Computed values

| formula | symmetry | case | theory | remark | γ_surf [J/m^2] |
|---|---|---|---|---|---|
| mercury niobium fluoride (Hg₂NbF₆) | #162 | (10-10) slab, d_slab = 13.0 Å | SevenNet-0 (machine-learned potential) | - | 0.1 |
| Sc3Zn2Ga | P-3m1 | (11-20) surface, 4.7 Å film | BEEF-vdW | doubtful: it includes the strain energy of another functional's geometry | 1.3 |
| Ag-Cu compound Ag₆Cu | #148 | (10-11) slab, d_slab = 14.2 Å | r2SCAN+SOC | doubtful: it includes the strain energy of another functional's geometry | 1.1 |
| Cr4N | Fdd2 | (010) surface, 9.2 Å film | HISS | doubtful: it includes the strain energy of another functional's geometry | 2.4 |
| scandium chromium hydride (Sc₂CrH₆) | #225 | (111) slab, d_slab = 15.0 Å | r²SCAN | - | 1.1 |
| SSeTlY(11-20) surface | #186 | d_slab = 4.0 Å | TM | doubtful: it includes the strain energy of another functional's geometry | 0.6 |
| scandium selenide (Sc₂Se₃) | #11 | (010) slab, d_slab = 3.8 Å | LDA | doubtful: it includes the strain energy of another functional's geometry | 0.6 |
| KRhSe2 | R3m | (11-20) surface, 3.8 Å film | PET-OMAD-S (machine-learned potential) | - | 0.5 |
| Zr-Ti-Sn compound ZrTiSn | #129 | (101) slab, d_slab = 10.6 Å | r²SCAN | - | 2.1 |
| Sc-Cu-Bi compound Sc₂Cu₂Bi | #127 | (101) slab, d_slab = 5.0 Å | HSE | doubtful: it includes the strain energy of another functional's geometry | 1.3 |
| ordered In₀.₅Ga₀.₅F₃(11-20) surface | #148 | d_slab = 7.8 Å | GAM | doubtful: it includes the strain energy of another functional's geometry | 0.7 |
| C₂NZr₆(100) surface | #136 | d_slab = 10.8 Å | HISS | doubtful: it includes the strain energy of another functional's geometry | 2.6 |
| Mg-In compound Mg₂In₇ | #162 | (10-11) slab, d_slab = 8.4 Å | GGA-PBEsol | - | 0.5 |
| Y3Ru2Au | P4/mmm | (110) surface, 9.6 Å film | HSE | doubtful: it includes the strain energy of another functional's geometry | 1.5 |
| BaPtNiAl5 | Imm2 | (100) surface, 10.3 Å film | mBEEF | doubtful: it includes the strain energy of another functional's geometry | 1.3 |
| MgCuP | P63mc | (11-20) surface, 3.9 Å film | HSE | - | 1.0 |
| Sr-Ca-Ag compound SrCa₄Ag₂ | #11 | (100) slab, d_slab = 7.7 Å | r2SCAN+SOC | - | 0.6 |
| indium bismuth telluride (InBiTe₂) | #166 | (11-20) slab, d_slab = 6.7 Å | LDA | doubtful: it includes the strain energy of another functional's geometry | 0.5 |
| copper bismuth oxide (CuBi₃O₆) | #10 | (110) slab, d_slab = 12.6 Å | r2SCAN+D4 | - | 0.6 |
| Br₄Cl₂NiRb₂(101) surface | #139 | d_slab = 5.8 Å | SG4 | doubtful: it includes the strain energy of another functional's geometry | 0.1 |
| Ni-Cu-Al compound NiCu₂Al | #139 | (100) slab, d_slab = 3.5 Å | EAM (force field) | - | 1.5 |
| Pt-Au-Sn compound Pt₄AuSn | #11 | (001) slab, d_slab = 20.8 Å | r²SCAN | - | 1.1 |
| Mg-Zn-Sn compound Mg₃Zn₂Sn | #123 | (110) slab, d_slab = 7.0 Å | HSE | doubtful: it includes the strain energy of another functional's geometry | 0.6 |
| Ti-Au-Al compound Ti₅Au₂Al | #139 | (100) slab, d_slab = 8.0 Å | EAM (force field) | - | 1.2 |
| ordered InP₀.₅Sb₀.₅(10-10) surface | #164 | d_slab = 3.4 Å | r2SCAN+D3(BJ) | - | 0.6 |
| AgBHg₂Se₄(100) surface | #82 | d_slab = 14.4 Å | r2SCAN+D4 | doubtful: it includes the strain energy of another functional's geometry | 0.5 |
| rhodium platinum germanide (RhPtGe₂) | #31 | (010) slab, d_slab = 11.1 Å | optPBE-vdW | doubtful: it includes the strain energy of another functional's geometry | 1.8 |
| NiTi2O5 | Cmcm | (001) surface, 4.9 Å film | r2SCAN+rVV10 | doubtful: it includes the strain energy of another functional's geometry | 1.7 |
| tin oxide (SnO₂) | #227 | (001) slab, d_slab = 6.7 Å | GGA-PBEsol | - | 0.9 |
| VMoAs4 | Cm | (010) surface, 8.2 Å film | GGA-PBEsol | - | 1.6 |
| zinc hafnium nitride (ZnHfN₂) | #166 | (11-20) slab, d_slab = 13.2 Å | GGA-PBEsol | - | 1.4 |
| ordered In₀.₅Al₀.₅S(100) surface | #140 | d_slab = 3.9 Å | LDA | - | 0.5 |